First-principles data

According to r²SCAN, Ba2B6O11 (Pm) has a volume of 11 Å³/atom.

According to r²SCAN, K₂Nb₂WO₉ (Cm) has a volume of 13 Å³/atom.

According to r2SCAN+rVV10, Na2CuAuO4 (P2/c) has a formation energy of -1.0 eV/atom.

According to r²SCAN, CsGa₄As₃Se₂ (P4̄m2) has an electronic permittivity by r2SCAN of 8.16.